Computed values

r2SCAN molecular dynamics predicts that the recoil ejection of SiH from the surface of Si(100)-(2×1), with one NH2 and one H on each dimer, and every NH2 on the same side of the row (9.659 eV of recoil energy imparted along the outward normal to the entire SiH moiety, attached via 3 Si–Si bonds with its Si lying 2.28 Å beneath the topmost atom, 1.18 nm² simulation cell, 0 K, single run) has an attractive force drawing SiH back to the surface after 80.19 fs of 0.55 eV/Å, an attractive force drawing SiH back to the surface after 102.65 fs of 0.57 eV/Å and an attractive force drawing SiH back to the surface after 131.22 fs of 0.19 eV/Å.